Computed values

SnPbS4 (space group I-4, no. 82) by PET-OMAD-S (machine-learned potential) -> lowest optical-branch frequency at the BZ center (negative for an imaginary mode) 49.39 1/cm